Formula  Case  Theory  Remark  Result
hydroxylated α-Al2O3(0001), with 15.3 bridging OH per nm²  band of the bend of OH bonded to two Al and Hf (mixed with the rock of CH3 bonded to O; the highest in wavenumber of 3 such; one mode per cell) at the reacting site after the step O-H* + Hf(MeCp)2Me(OMe) → O-Hf(MeCp)2(OMe)* + CH4, 1.4 nm² cell  r²SCAN+rVV10  not checked against measurements; the product may have lower forms  IR intensity per cell with the field normal to the surface 7.8 km/mol
bare (110) face of molybdenum  reaction Hf(NMe2)4 → Hf(NMe2)3* + NMe2* (Hf(NMe2)4 = tetrakis(dimethylamido)hafnium) at a full inhibitor layer of butanal (bound by butanal → C4H7O* + ½ H2; 5.9 per nm²), less one molecule per cell,, surface cell area 1.54 nm², p = 10 Pa  transition-state theory on rev-vdW-DF2//r²SCAN+rVV10  not checked against measurements; from a constrained structure, not a true saddle; with estimated vibrations  log k (base 10, k in s⁻¹) for the surface reaction from the adsorbed state at 250 °C -39.8
dried a-SiO2 slab with a free OH coverage of 1.4 nm⁻² and strained Si exposed at the surface  reacted HfCp2Me2 (split into C11H13Hf (on O) and CH3 (on Si)), θ = 0.69 nm⁻²  r²SCAN on r²SCAN+rVV10 geometries  one small patch, and a learned potential made the glass; the surface is metastable, as it has a lower form; other products may be lower  adsorption-induced vacuum level shift ΔE_vac (relative to the surface without adsorbate) -0.57 eV
reaction PdH2(g) + e⁻ → PdH⁻(g) + H(g)  -  ωB97M-V//ωB97X-D3(BJ)  not checked against measurements; a species has a lower, rearranged form  thermodynamic threshold energy at 0 K 0.08 eV